compound  system  method  remark  core-level F 1s binding energy (from the vacuum level of the adsorbate-free surface, calibrated to one measured line) [eV]
a-Al2O3 with F coverage of 7.2 nm⁻²  F atom (bonded to W, and to Al of the surface; one of 3 alike) of intact adsorbed WF6, at a coverage of 0.90/nm²  HSE06 ΔSCF on r2SCAN+rVV10 geometries  its lab check passed, but had no case like this; one small patch, and a learned potential made the glass; the surface is metastable, as it has a lower form; a bond of the surface opens  692.65